When BaO (baria) (P6_3mc) (on the lattice of PbO) is calculated with vdW-DF2, the lowest zone-center optical phonon frequency (negative if imaginary) is 21.18 cm⁻¹.